Calculated properties

At the LAK on r2SCAN geometries level, an O atom (bonded to 2 In, 1 Ga and 1 Zn; 3.42 Å from the defect) at an O vacancy holding one H (charge -1; as H on metal; the missing O was bonded to 1 In, 1 Ga and 1 Zn; nearest metals In at 1.8 Å, Zn at 1.9 Å, Ga at 2.1 Å, In at 2.7 Å and In at 3.5 Å) in InGaZnO4 (amorphous) (remark: such values missed their lab check; a learned potential made the glass; it may ionize in a larger cell; metals trap two of the electrons, and in HSE06 such forms are almost never as stable as charge +1) shows a quadrupole coupling C_Q of ¹⁷O of 2.64 MHz.

According to DFT-r2SCAN, an O atom (bonded to 3 Ga at 1.83 to 1.97 Å) in amorphous Ga-Zn oxide (Ga:Zn = 5:1) (defect-free, quenched sample 2) (remark: such values missed their lab check; a learned potential made the glass) has a quadrupole coupling C_Q of ¹⁷O of 4.97 MHz and a field-gradient asymmetry η of 0.35.

At the DFT-r2SCAN level, an O atom (bonded to 3 In and 1 Ga at 1.83 to 2.58 Å) in a-In–Ga–Zn–O with cation ratio In:Ga:Zn = 4:2:3 (non-defective cell, melt-quench realization 3) (remark: such values missed their lab check; a learned potential made the glass) shows a quadrupole coupling C_Q of ¹⁷O of 3.19 MHz and a field-gradient asymmetry η of 0.79.

At the LAK on r2SCAN geometries level, an O atom (bonded to 3 In and 1 Ga at 1.87 to 2.34 Å) in amorphous In-Ga-Zn oxide (In:Ga:Zn = 2:1:1) (defect-free, quenched sample 6) (remark: such values missed their lab check; a learned potential made the glass) shows a quadrupole coupling C_Q of ¹⁷O of -3.43 MHz.

According to DFT-r2SCAN, an O atom (bonded to 2 In and 2 Zn; to 2 In and 1 Zn without the defect; 3.62 Å from the defect) at an O vacancy holding one H (charge -1; as H on metal; the missing O was bonded to 1 In and 2 Ga; nearest metals Zn at 1.7 Å, In at 1.8 Å, In at 2.3 Å, In at 2.4 Å and Ga at 3.5 Å) in a-In–Ga–Zn–O with cation ratio In:Ga:Zn = 4:1:1 (remark: such values missed their lab check; a learned potential made the glass; metals trap two of the electrons, and in HSE06 such forms are almost never as stable as charge +1) has a quadrupole coupling C_Q of ¹⁷O of 3.95 MHz and a field-gradient asymmetry η of 0.38.